DFT results

With PBEsol, we obtain for ordered Mg0.5Hg0.5S (space group P-4m2) ((001) in-plane biaxial strain of -2.4%) a volume of 23.6 Å3/atom.
Calculations on SnGe7Pb4 (space group Cm) with LDA yield a DOS near EF (about ±0.4 eV) of 0.161 states/eV per atom.